Rb2ZnH4 (I4/mmm) by PET-MAD-S 1.6 (machine-learned potential) → shear modulus (Hill average) 13.72 GPa, Young's modulus (Hill average) 33.35 GPa, elastic constant C11 36.89 GPa, elastic constant C12 11.48 GPa, elastic constant C13 11.09 GPa, elastic constant C33 34.98 GPa
ScBaLiP2 (I-4m2) by MACE-MPA-0 (machine-learned potential) → shear modulus (Hill average) 24.34 GPa, Young's modulus (Hill average) 62.75 GPa, elastic constant C11 97.47 GPa, elastic constant C12 24.12 GPa, elastic constant C13 31.93 GPa, elastic constant C33 76.14 GPa
Se2F (C2/m) by rVV10 → shear modulus (Hill average) 18.20 GPa, Young's modulus (Hill average) 48.55 GPa, Poisson's ratio (Hill average) 0.334
Li2NaF3 (Immm) by AM05 → shear modulus (Hill average) 25.65 GPa, Young's modulus (Hill average) 66.45 GPa, Poisson's ratio (Hill average) 0.295, longitudinal speed of sound in a polycrystal 5.904 km/s, transverse speed of sound in a polycrystal 3.183 km/s
GaAgSe2O8 (C2/m) by MACE-MPA-0 (machine-learned potential) → shear modulus (Hill average) 15.03 GPa, Young's modulus (Hill average) 40.21 GPa, Poisson's ratio (Hill average) 0.338, longitudinal speed of sound in a polycrystal 3.797 km/s, transverse speed of sound in a polycrystal 1.880 km/s, elastic Debye temperature 254.3 K
Cd2MgCl6 (C2/m) by PET-OMat-S+D3(BJ) (machine-learned potential) → shear modulus (Hill average) 11.11 GPa, Young's modulus (Hill average) 28.48 GPa, Poisson's ratio (Hill average) 0.282
Ti2GaN (R3m) by SevenNet-l3i5 (machine-learned potential) → shear modulus (Hill average) 62.34 GPa, Young's modulus (Hill average) 164.5 GPa, elastic constant C11 232.1 GPa, elastic constant C12 104.1 GPa, elastic constant C13 104.4 GPa, elastic constant C33 278.9 GPa
Ca2HgZnSe4 (R3m) by PET-MAD-S 1.6 (machine-learned potential) → shear modulus (Hill average) 7.76 GPa, Young's modulus (Hill average) 21.86 GPa, elastic constant C11 55.65 GPa, elastic constant C12 29.27 GPa, elastic constant C13 29.48 GPa, elastic constant C33 79.02 GPa
Zn2MgO3 (P3m1) by PET-OMAD-S (machine-learned potential) → shear modulus (Hill average) 41.49 GPa, Young's modulus (Hill average) 112.8 GPa, elastic constant C11 208.5 GPa, elastic constant C12 106.6 GPa, elastic constant C13 89.26 GPa, elastic constant C33 216.7 GPa
Ag3Pt2Sr (P6/mmm) by SevenNet-l3i5 (machine-learned potential) → shear modulus (Hill average) 34.34 GPa, Young's modulus (Hill average) 90.90 GPa, elastic constant C11 109.8 GPa, elastic constant C12 59.76 GPa, elastic constant C13 66.53 GPa, elastic constant C33 198.1 GPa
Pb4SrSeS4 (Imm2) by MACE-MPA-0 (machine-learned potential) → shear modulus (Hill average) 23.99 GPa, Young's modulus (Hill average) 61.61 GPa, highest zone-centre vibration of the computed cell 249.1 cm⁻¹, energy of mixing from SrPb4Se5 and SrPb4S5 in the Immm structure -2.628 meV/atom, Poisson's ratio (Hill average) 0.284, longitudinal speed of sound in a polycrystal 3.455 km/s
BiLuLi2Te4 (P2/m) by PET-OMAD-S (machine-learned potential) → shear modulus (Hill average) 16.79 GPa, Young's modulus (Hill average) 42.34 GPa, Poisson's ratio (Hill average) 0.261, longitudinal speed of sound in a polycrystal 2.758 km/s, transverse speed of sound in a polycrystal 1.570 km/s, elastic Debye temperature 171.8 K
Ga2ZnSc3 (P4/mmm) by PET-OMat-S (machine-learned potential) → shear modulus (Hill average) 33.88 GPa, Young's modulus (Hill average) 88.35 GPa, elastic constant C11 87.79 GPa, elastic constant C12 66.92 GPa, elastic constant C13 69.38 GPa, elastic constant C33 89.00 GPa
AlIn4AsSb4 (R3m) by PET-MAD-S 1.6+D3(BJ) (machine-learned potential) → shear modulus (Hill average) 22.01 GPa, Young's modulus (Hill average) 57.29 GPa, elastic constant C11 81.48 GPa, elastic constant C12 32.78 GPa, elastic constant C13 28.84 GPa, elastic constant C33 88.77 GPa
Ga7P2Bi2Sb3 (R3m) by SevenNet-l3i5 (machine-learned potential) → shear modulus (Hill average) 19.50 GPa, Young's modulus (Hill average) 50.78 GPa, elastic constant C11 66.02 GPa, elastic constant C12 29.06 GPa, elastic constant C13 28.04 GPa, elastic constant C33 85.15 GPa
Ag2RbCs3P2 (Pm) by SevenNet-l3i5 (machine-learned potential) → shear modulus (Hill average) 5.49 GPa, Young's modulus (Hill average) 14.38 GPa, Poisson's ratio (Hill average) 0.310, longitudinal speed of sound in a polycrystal 2.131 km/s, transverse speed of sound in a polycrystal 1.118 km/s, elastic Debye temperature 112.8 K